DFT results

We ran r²SCAN+rVV10 on the reaction [C6H5N]H* + HfCp(NMe2)3 → [C6H5N]Hf(C5H5)(NMe2)2* + HNMe2 (HfCp(NMe2)3 = (cyclopentadienyl)tris(dimethylamido)hafnium) at a full inhibitor layer of aniline (bound by aniline → C6H6N* + ½ H2; 2.7 per nm²) on bare tungsten(110) (1.48 nm² cell) and found that its reacting H-N distance at the transition state (shorter of two) is 1.28 Å, its longer reacting H-N distance at the transition state is 1.30 Å, its reacting Hf-N distance at the transition state (shorter of two) is 2.24 Å and its longer reacting Hf-N distance at the transition state is 2.40 Å.

When the reaction [C4H9S]* + HfCl4 → Cl* + [C4H9S]HfCl3* at a full inhibitor layer of butanethiol (bound by BuSH + OH* → C4H9S* + H2O; 3.8 per nm²) on OH-terminated monoclinic HfO$_{2}$($\bar{1}$11) (2.3 terminal and 2.3 bridging OH nm⁻²) (1.31 nm² cell) is calculated with r²SCAN+rVV10 (remark: not checked against measurements; in the adsorbed product the ligand only bridges to the surface), the E(adsorbed products) − E(separated reactants) is -1.74 eV.

We ran transition-state theory on rev-vdW-DF2//r²SCAN+rVV10 on the reaction O-H* + MoCl5 → O-MoCl4* + HCl on α-cristobalite SiO$_{2}$(101) slab terminated by single silanols at a coverage of 4.9 nm⁻² (1.63 nm² cell, gas at 10 Pa) (remark: this method missed its lab check on sticking probabilities; a lower path may exist; a proton moves first, over the path's highest saddle; includes a surface proton's move) and found that its log₁₀ of the net reaction rate per surface site (s⁻¹) at 150 °C, side reactions ignored is 1.1, its log₁₀ of the net reaction rate per surface site (s⁻¹) at 250 °C, side reactions ignored is 0.4, its log₁₀ of the net reaction rate per surface site (s⁻¹) at 350 °C, side reactions ignored is 0.0 and its log₁₀ of the net reaction rate per surface site (s⁻¹) at 450 °C, side reactions ignored is -0.2.

When the reaction Ru(EtCp)2 → C14H17Ru* + H* (by C-H scission; Ru(EtCp)2 = bis(ethylcyclopentadienyl)ruthenium) at a full inhibitor layer of pinacolborane (bound by HBpin → BC6H12O2* + ½ H2; 2.5 per nm²), less one molecule per cell, on bare ruthenium(0001) (1.57 nm² cell) is calculated with optB88-vdW//r²SCAN+rVV10 (remark: not checked against measurements; a spectator ligand has slipped on or left its metal), the E(adsorbed products) − E(separated reactants) is -1.00 eV.

When the reaction MoCl5 → MoCl4* + Cl* at a full inhibitor layer of butanoic acid (bound by nPrCOOH → C4H7O2* + ½ H2; 5.6 per nm²) on pristine (100) surface of TiN (1.78 nm² cell) is calculated with r²SCAN+rVV10 (remark: an unconfirmed saddle), the reacting Mo-Cl distance at the transition state is 5.34 Å and the reacting Cl-Ti distance at the transition state is 3.15 Å.

We ran transition-state theory on optB88-vdW//r²SCAN+rVV10 on the reaction [C2H3O2]* + Ru(chd)(CO)3 → [C2H3O2]Ru(chd)(CO)2* + CO (Ru(chd)(CO)3 = tricarbonyl(1,3-cyclohexadiene)ruthenium) at a full inhibitor layer of acetic acid (bound by AcOH → C2H3O2* + ½ H2; 6.7 per nm²), less one molecule per cell, on bare copper(111) (1.48 nm² cell, gas at 10 Pa) (remark: not checked against measurements; an unconfirmed saddle; with estimated vibrations) and found that its log₁₀ of the net reaction rate per surface site (s⁻¹) at 150 °C, side reactions ignored is -16.5, its log₁₀ of the net reaction rate per surface site (s⁻¹) at 250 °C, side reactions ignored is -13.7 and its log₁₀ of the net reaction rate per surface site (s⁻¹) at 350 °C, side reactions ignored is -11.7.